Simulation summary

When Ag2Zn2Al (space group C2/c) is calculated with DFT (r2SCAN), the cell volume per atom is 15.6 Å³/atom.
When tetragonal SnBeCu$_2$Te$_4$ (space group I-4) is calculated with hybrid DFT (HSE06), the cell volume per atom is 27.2 Å³/atom.
When thortveitite-type Sc$_2$Ge$_2$O$_7$ is calculated with hybrid DFT (HSE06), the cell volume per atom is 12.4 Å³/atom.
We ran DFT (r2SCAN) on monoclinic MoW$_6$Ta$_3$ (space group P2$_1$/m) and found that its cell volume per atom is 16.4 Å³/atom.